| Compound | Symmetry | Case | Method | Remark | Result |
|---|---|---|---|---|---|
| NbZr gate on amorphous SiO₂ | - | - | r²SCAN | a learned potential made the glass; the effective work function missed its lab check | rigid work of separation 2.573 J m-2 |
| Zn₃Au₂Pd₂ | C2/m, #12 | - | r²SCAN | - | Au quadrupolar coupling constant C_Q (absolute value) 278 MHz; highest NQR transition frequency for Au 139 MHz |
| Al₂Fe₂Mn₂CrW | P4̄m2, #115 | - | r2SCAN + spin-orbit coupling | - | m_orb(Mn) for M ∥ c 0.031 μB; m_orb(Cr) for M ∥ a -0.022 μB; m_orb(Mn) for M ∥ a 0.023 μB |
| BaGe₄O₉ (barium tetragermanate) | P321, #150 | interstitial Ge | r2SCAN with HSE06 band edges | - | full width at half maximum of the emission band at 300 K for hole capture at charge +3 0.83 eV |
| Al₃CoSc₂ | P6₃/mmc, #194 | - | r2SCAN + spin-orbit coupling | - | m_orb(Sc) for M ∥ c -0.006 μB; m_orb(Co) for M ∥ c 0.048 μB; m_orb(Sc) for M ∥ a -0.006 μB; m_orb(Co) for M ∥ a 0.034 μB |
| AuLaSb₂ | P4/nmm, #129 | on the r2SCAN+rVV10 structure | RPA | - | bulk modulus 78 GPa |
| Sn₂ZnSr₈ | C2/m, #12 | - | r²SCAN | - | Zn-site V_zz -1.65 ×10²¹ V/m²; zinc electric field gradient (EFG) asymmetry parameter 0.53; Zn quadrupolar coupling constant C_Q (absolute value) 4.87 MHz; highest NQR transition frequency for Zn 1.39 MHz; Sn-site V_zz 4.77 ×10²¹ V/m²; tin electric field gradient (EFG) asymmetry parameter 0.98 |
| ZrB₂(101̄1) [P6/mmm]/CoSb₃(110) [Im3̄] interface | - | - | r2SCAN+rVV10 | - | interface dipole potential -0.25 eV |
| AlVO₄ (aluminium orthovanadate) | C2/m, #12 | Mo atom occupying a vanadium lattice site | r2SCAN with HSE06 band edges | further charges may be stable | charge-state transition level (+/0) under the CBM 0.73 eV |
| Sb₉Te₅₄Se₃₇ glass | - | - | r2SCAN+rVV10 | - | E_form 0.043 eV per atom |
| C₁₅H₁₀ClFO | P1̄, #2 | - | r2SCAN+rVV10 shifted to the HSE06 gap | - | Abbe value 8.5 |
| ordered SnTe₀.₂Se₀.₈ | C2/m, #12 | - | r2SCAN + spin-orbit coupling | The undoped crystal's own electrons and holes change the coefficient by 10 μV/K or more up to 10¹⁸ per cm³ at 300 K, up to 10¹⁹ at 600 K and up to 10²⁰ at 900 K, and the second set's often at heavier doping and lower temperature too. Those values, of which some even have their sign reversed, hang on the gap, and on giving electrons and holes the same relaxation time. r2SCAN usually makes a gap too narrow. HSE06 gives these bands a gap of 0.14 eV | thermopower S (undoped, T = 900 K) 0 μV K⁻¹ |
| MgMoTeO₆ (magnesium tellurite molybdate) | P2₁2₁2, #18 | - | r2SCAN+rVV10 | - | Mg RMS displacement per axis at 298 K 0.085 angstrom; Mo RMS displacement per axis at 298 K 0.082 angstrom; Te RMS displacement per axis at 298 K 0.072 angstrom; O RMS displacement per axis at 298 K 0.102 angstrom |
| Y3Au2Si3 | Cmcm | 197Au Mössbauer spectrum | r²SCAN | - | gold quadrupole splitting Δ 1.62 mm/s; Au-site V_zz 14.9 ×10²¹ V/m²; gold electric field gradient (EFG) asymmetry parameter 0.35 |
| PtLa₂O₂ | I4/mmm, #139 | - | r2SCAN shifted to the HSE06 gap | - | real refractive index (589 nm) 2.47 |
| FeCa₂O₃Cl | P4/nmm, #129 | - | r2SCAN + spin-orbit coupling | - | anisotropy constant K -0.23 MJ/m³; MAE -0.15 meV per magnetic atom |
| Sc2HfIr | Cmcm | - | r²SCAN | - | hafnium electric field gradient (EFG) asymmetry parameter 0.85 |
| ordered In₀.₂₅Al₀.₇₅N | Cm, #8 | - | r²SCAN | - | √⟨u_a²⟩ of N at 298 K 0.062 angstrom; square root of the b-axis mean-square displacement of N at 298 K 0.063 angstrom; 298 K rms displacement ⟨u_c²⟩^(1/2) of nitrogen atoms 0.062 angstrom |
| Au₂HfCa | P4/mmm, #123 | - | r²SCAN | - | Hf-site V_zz 5.82 ×10²¹ V/m² |
| AlTi₄Hf | Cmmm, #65 | - | r²SCAN | - | mean Bader charge on hafnium atoms -0.14 e |
| PaBi₃Na₃Te₈ | R3̄m, #166 | - | r2SCAN+rVV10 | - | mean Na Bader volume 10.3 Å³; mean Bi Bader volume 26.2 Å³; mean Pa Bader volume 23.6 Å³; mean Te Bader volume 47.3 Å³ |
| La₅Si₃ deposited on InAlAs₂(001) | - | - | r2SCAN with HSE06 band edges | this method failed its lab check | n-SBH 0.19 eV; p-SBH 1.17 eV |
| Rh(001) on an α-cristobalite-structured SiO₂(111) substrate | - | - | r2SCAN+rVV10 with HSE06 band edges | - | n-SBH 2.76 eV |
| AuNbZr₆ | I4/mmm, #139 | - | r²SCAN | - | Au-site V_zz 1.86 ×10²¹ V/m²; gold electric field gradient (EFG) asymmetry parameter 0.00 |